DFT results

When L10 MnGa (space group No. 123) is calculated with r2SCAN meta-GGA, the ΔH_f is -0.24 eV/atom.
We ran HSE06 hybrid DFT on Sr2ZnAsP (space group Cmc21) and found that its ε_inf is 8.31, its index of refraction (n) is 2.88, its birefringence δ is 0.087, its reflectivity below the band gap is 0.235 and its optical polarizability is 21.9 Å³ per formula unit.